Simulation summary

With r2SCAN+rVV10, we obtain for Ni5Al3 (100) (Pbam, #55) (12.4 Å film) a vacuum work function of 4.5 eV.
With LDA, we obtain for a neutral vacant Mo site (site 4 of 7) in Ti3Mo13 (Amm2, #38) (32-atom cell) a density of states within about 0.4 eV of the Fermi energy of 0.781 states/eV per atom.